DFT results

Within PBE0@PBE, ZrSi2O6 (C222) (+2.4% biaxial strain in the (001) plane) is found to have a theoretical electronic band gap of 7.50 eV.